Simulation summary

AlAsInP(11-20) slab (R3m, No. 160), 4.1 Å thick | DFT-PBEsol | E_vac − E_VBM: 5.55 eV
AuCu3OS(11-20) slab (R3m, No. 160), 9.8 Å thick | DFT-HSE06 | conduction band minimum below the vacuum level: 4.09 eV
GeN8Si5 (Pm, No. 6), carbon replacing nitrogen (C_N) (site 8 of 8), 12.5% C substitution | DFT-PBE | total magnetic moment per cell: 1 Bohr magnetons | maximum local spin moment: 0.377 Bohr magnetons
lithium hydride (LiH) (Fm-3m, No. 225), neutral hydrogen vacancy defect (v_H), Li-rich environment, 54 atoms per supercell | DFT-r2SCAN | E_f: 0.58 eV
Bi3SbTe6 (Cm, No. 8), nanosheet, 3 layers thick | DFT (LDA) | calculated Eg: 0.38 eV
alpha-quartz germanium oxide(0001) slab, 7.6 Å thick | HSE06@PBE | calculated Eg^dir: 4.605 eV [measured: bulk GeO2 (hexagonal, quartz type, P3121): band gap 6.6 eV]
W2Mo2Se7Te (P3m1), neutral W-on-Mo antisite (next to 3 Se and 3 Te), 36-atom cell, from the pure elements | PBE+D3(BJ) | E_f: 0.49 eV
HfZrN2 (hafnium zirconium nitride) (C2/m, No. 12) | PET-OMAD-S (machine-learned potential) | E_f: -1.96 eV/atom